Computed values

cubic ReSTe [F4̄3m], (001) surface, d_slab = 15.0 Å
functional: LDA
remark: doubtful: it includes the strain energy of another functional's geometry
surface energy σ: 0.75 J m⁻²

SnSSe [Imma], (110) surface, 5.3 Å film
functional: PBEsol
surface energy σ: 0.33 J m⁻²